DFT results

trigonal GaAlNAs in P3m1, trigonal, neutral aluminum on the gallium site (4-fold site), calculated in a cell of 32 atoms | DFT-PBEsol | density of states within about 0.4 eV of the Fermi energy: 0.108 states/eV per atom